Computed values

hexagonal tungsten silicide (WSi2) (P6/mmm, #191) | DFT (LDA) (remark: doubtful: it includes the strain energy of another functional's geometry) | relative energy E_rel vs. the MoSi2-type polymorph 700.9 meV/atom